DFT results

1. sapphire (Al<sub>2</sub>O<sub>3</sub>), iridium atom occupying an aluminum lattice site (Ir<sub>Al</sub>), spin-1/2 center with charge -3 and roughly C1 symmetry: PBEsol on HSE06 geometries (remark: this charge is never the stable one) net unpaired spin on all aluminum atoms combined 0.06 electrons, net unpaired spin on all iridium atoms combined 0.64 electrons, net unpaired spin on all oxygen atoms combined 0.30 electrons